Computed values

When the reaction Ir(MeCp)(cod)* → Ir(MeCp)* + cod* on Ir(211) (cod: 1,5-cyclooctadiene) is calculated with harmonic transition-state theory on rev-vdW-DF2 (remark: this method missed its lab check on barriers; an adsorbate's ring lies on the surface, and has nearly left its metal; DFT didn't follow the whole path; an earlier saddle may be higher), the log10 of the forward rate constant in s⁻¹ (200 °C) is 5.6, the log10 of the forward rate constant in s⁻¹ (300 °C) is 7.0 and the log10 of the forward rate constant in s⁻¹ (400 °C) is 8.0.
When transfer of a N(CH3)2 ligand from adsorbed Mo((CH3)3CN)2(N(CH3)2)2 to the Mo(110) surface, giving Mo((CH3)3CN)2(N(CH3)2)* + N(CH3)2*, with 11.4 Si atoms per nm² already adsorbed (surface cell area 1.75 nm²) is calculated with harmonic transition-state theory on RPBE//rev-vdW-DF2 (remark: the surface itself rearranges; may be too fast, as any rise to the separated fragments isn't counted; the reactant is unbound in this method, so this means little), the log10 of the forward rate constant in s⁻¹ (200 °C) is 7.7, the log10 of the forward rate constant in s⁻¹ (300 °C) is 8.7 and the log10 of the forward rate constant in s⁻¹ (400 °C) is 9.5.
When Rh(CH2CHCH2)(CO)2* + O* -> Rh(CH2CHCH2)(CO)* + CO2* on Rh (100) is calculated with harmonic transition-state theory on RPBE//rev-vdW-DF2 (remark: the saddle is only one stage's, and another may be higher; DFT didn't follow the whole path), the log10 of the forward rate constant in s⁻¹ (200 °C, per site at unit coverages) is 1.0, the log10 of the forward rate constant in s⁻¹ (300 °C, per site at unit coverages) is 3.0, the log10 of the forward rate constant in s⁻¹ (400 °C, per site at unit coverages) is 4.4 and the log10 of the backward rate constant in s⁻¹ (300 °C, per site at unit coverages) is 7.9.
When the reaction Ru(Me-amd)2(CO)2* + O* → Ru(Me-amd)2(CO)* + CO2* on Ru(0001) precovered with 7.5 O per nm² (1.59 nm² cell, Me-amd: N,N'-dimethylacetamidinate) is calculated with harmonic transition-state theory on RPBE//rev-vdW-DF2 (remark: the barrier may be far too high, as the path may not begin at the reactant's lowest pose; the barrier may be too low, as DFT didn't follow the whole path; DFT didn't follow the whole path; may be too fast, as any rise to the separated fragments isn't counted), the log10 of the forward rate constant in s⁻¹ (200 °C, per site at unit coverages) is -5.5, the log10 of the forward rate constant in s⁻¹ (300 °C, per site at unit coverages) is -2.1 and the log10 of the forward rate constant in s⁻¹ (400 °C, per site at unit coverages) is 0.2.